Computed values

HSE06 run on C2H20CuLi2N6O22P6 (P-1), (001) face, outermost layer H (out of LiH), subsurface HN (out of HNO), H (out of CH), N, C (out of CH), O (out of HNO), H, Li (out of LiH) and HN, from the bulk band edges finished: electron affinity = 3.38 eV
r²SCAN run on MgSe2O5 (magnesium diselenite) (Pbcn), (010) face, outermost layer 2 O, subsurface 2 Se and MgO3, from the bulk band edges finished: electron affinity = 3.06 eV